hybrid DFT (HSE06) predicts that Cd2ZnSeTe2 [I-4m2, no. 119] ([001], [100] shear strain component = +3.6%) has a calculated band-gap energy of 1.4 eV. hybrid DFT (HSE06) gives HfSc3Ir2 [Fmm2] (on the lattice of HfSc3Co2) a calculated band-gap energy of 0.0 eV.